DFT results

Calculations on ordered MgSe0.5Te0.5 in Pmn2_1, orthorhombic (50% unlike-species pairs, Pm ordering) with DFT (PBEsol) (remark: doubtful: a label or description may not fit the structure that was computed) yield an energy relative to the P3m1 order of -6.430 meV/atom.